r2SCAN on HSE06 geometries gives a Zr–Sc defect pair (Zr(Al)–Sc(Al)) in wurtzite aluminum nitride in P63mc (charge 0, spin 1/2, about C1 symmetry, nucleus: Al with 4 N at 1.86 to 1.91 Å, 3.08 Å from the atom with the most spin) a ²⁷Al CQ of 3.36 MHz and a Voronoi spin population of the atom of 0.071 electrons. PBEsol on HSE06 geometries gives a C–C defect pair (C(Al)–C(Al)) in α-aluminum oxide (charge +3, spin 1/2, about C1 symmetry, nucleus: Al with 5 O at 1.82 to 1.99 Å, 1.99 Å from the atom with the most spin) a ²⁷Al CQ of 7.71 MHz and a Voronoi spin population of the atom of -0.004 electrons.